Calculated properties

* AuAgIn₂O₄ (P6̄m2), at 4 GPa: DFT (r2SCAN) (remark: doubtful: the gap is so narrow that the bands may be crossed or inverted) computed lowest direct band-gap energy E_dir 1.255 eV
* CsRbK2ZnP2 (R3m): M05-2X computed lowest direct band-gap energy E_dir 3.127 eV
* CaAl₂B₂O₇ (R32), at 4 GPa: hybrid DFT (HSE06) computed lowest direct band-gap energy E_dir 6.651 eV
* InAl₂P₃ (I4̄m2), at 8 GPa: DD-RSH-CAM computed lowest direct band-gap energy E_dir 2.496 eV
* Bi₂SSe₂ (C2/m): evGW0@r2SCAN computed lowest direct band-gap energy E_dir 1.559 eV
* Ba₃Sb₂O₈ (R3̄m), -2.4% equibiaxial strain in (0001): AK13 computed lowest direct band-gap energy E_dir 4.292 eV
* K2PbZrTe4 (P2/m): hybrid DFT (HSE06) computed lowest direct band-gap energy E_dir 0.889 eV, hole effective mass (harmonic mean over directions) 0.348 m_e
* GaAl₅P₅As (Cm): DFT (PBEsol) computed lowest direct band-gap energy E_dir 1.704 eV